DFT results

Within r2SCAN molecular dynamics, one impact of a neutral 25 eV Ar atom on rearranged form of amorphous Al2O3 with F (incident along the normal, aimed at a point 0.1 Å from the highest Al atom, on a line that passes 0.84 Å from F 1.3 Å above the top and 0.10 Å from Al at the top, slab at 0 K) (remark: not checked against measurements; one trajectory, not a mean; a learned potential made the glass) is found to have a KE of reflected Ar of 1.15 eV, a final-to-initial energy ratio of scattered Ar of 4.6 %, an Ar reflection angle (from the surface normal) of 42 ° and a scattering angle θ of reflected argon (from the direction of incidence) of 138 °.
A palladium-for-molybdenum substitution in 3R-molybdenum disulfide in R3m, No. 160 was studied in HSE06 (remark: a charge may not be stable; a lower state may be missing), where its lowest stable charge state q equals -2 e.
OH on S's site in free-standing monolayer MoSSe (Janus 2H) was studied in HSE06 (remark: depends on the cell's size; such values missed their lab check), where its E(0/-1) - E_VBM equals 2.18 eV, its E_CBM - E(0/-1) equals -0.08 eV and its position of the 0/-1 defect transition level relative to E_vac equals -3.88 eV.
an adsorbed antimony cluster of 2 atoms on the clean W-terminated WC(0001) surface (lowest-energy structure lying parallel to the surface) was studied in r2SCAN+rVV10, where its min. d(Sb–Sb), intracluster equals 3.27 Å, its minimum distance to surface W atoms equals 2.72 Å, its Q_Bader of the cluster equals -0.60 e, its μ_spin(cluster), Hirshfeld equals 0.0 μ_B and its cluster/support interaction energy with the isolated cluster kept at its adsorbed geometry (positive for attraction) equals 7.85 eV.
the reaction 22/5 Ti5Si3(s) + Si2Cl6(g) → 19/5 Ti5Si4(s) + 3 TiCl2(s) was studied in rev-vdW-DF2 (remark: not checked against measurements), where its electronic reaction energy ΔEr equals -6.11 eV, its reaction free energy ΔG(T = 200 °C, pi = 1 bar for each gas) equals -4.59 eV, its reaction free energy ΔG(T = 300 °C, pi = 1 bar for each gas) equals -4.29 eV and its reaction free energy ΔG(T = 400 °C, pi = 1 bar for each gas) equals -3.99 eV.
Within rev-vdW-DF2, a cluster of 2 Fe atoms on the 2×1-reconstructed Si(100) surface with one H adsorbed on each dimer atom (lowest-energy configuration found, surface reaction allowed) (remark: the same calculation in r2SCAN+rVV10 missed its lab check; an atom lies within the surface; the lowest form lies wholly beneath the top layer; it reacts with the surface, and a lower structure may well be missing) is found to have an energy per atom to break the cluster up completely into isolated adatoms on the surface of 0.11 eV, an energy per metal atom referenced to the bulk phase of the metal of 1.58 eV and an average binding energy per atom of the supported cluster, free-atom reference (positive = bound) of 3.46 eV.
Within transition-state theory on RPBE//r2SCAN+rVV10, the reaction AlCH3(g) + H* → AlH(CH3)* (insertion in a surface bond) at a surface Si atom on 4H-SiC(11-20) with an adlayer of H (1.07 nm² supercell) (remark: not checked against measurements) is found to have a decadic logarithm of the rate of passage over the barrier (s⁻¹ per empty site) starting from gas at 1 Torr and 1100 °C of -1.8, a decadic logarithm of the rate of passage over the barrier (s⁻¹ per empty site) starting from gas at 1 Torr and 1350 °C of -1.0 and a decadic logarithm of the rate of passage over the barrier (s⁻¹ per empty site) starting from gas at 1 Torr and 1600 °C of -0.4.
bond scission in COOH* to give CO* and OH* on ZrSi2(021) with Si termination (axis convention c < a < b) was studied in optB88-vdW//rev-vdW-DF2 (remark: not checked against measurements), where its reaction energy for separately adsorbed reactants and products equals -0.81 eV.